When body-centered tetragonal indium (101)/CsCl-type YbIn (111), fit 3 is calculated with r2SCAN+rVV10, the work of separation (WoS) is 1.59 J m⁻², the shortest interfacial contact distance is 3.09 Å and the Φ(In) − Φ(YbIn) is 1.42 eV.
When the HgMgS (Hg content 12.5%)/gallium arsenide interface on a (110) GaAs substrate is calculated with HSE06 + SOC, the VBO (Hg0.125Mg0.875S − GaAs) is -2.09 eV, the theoretical bandgap of Hg0.125Mg0.875S is 3.42 eV and the theoretical bandgap of GaAs is 1.30 eV.
When Mo0.25W0.75Se2/tin selenide bilayer is calculated with r2SCAN+rVV10 with HSE06 band edges, the CBO (Mo0.25W0.75Se2 − SnSe) is -0.415 eV.
When Fm-3m SrF2(110) on I4mm BaSrTi2O6(100) [perovskite (110)] is calculated with r2SCAN+rVV10 with HSE06 band edges, the VBO (SrF2 − BaSrTi2O6) is -3.01 eV and the CBO (SrF2 − BaSrTi2O6) is 2.75 eV.